We ran DFT-r2SCAN on Ge$_3$Si$_3$C$_2$ (space group #160) and found that its V/N is 16.0 Å^3/atom.

We ran DFT-r2SCAN on Si$_2$CN$_4$ (space group #41) (-1% biaxial strain in the (001) plane) and found that its V/N is 13.0 Å^3/atom.

We ran BEEF-vdW on the Sc-Co-In compound Sc$_3$CoIn$_2$ (space group #123) (-2.4% biaxial strain in the (110) plane) and found that its electron spin polarization in an energy window around E$_F$ is -2.91 %, its max. atomic spin moment m$_s$ is 1.074 μ_B and its average in-plane stress (tensile positive) is -3.932 GPa.

When KBiSSe (space group #160) is calculated with DFT-PBEsol, the ΔH$_f$ is -0.81 eV per atom.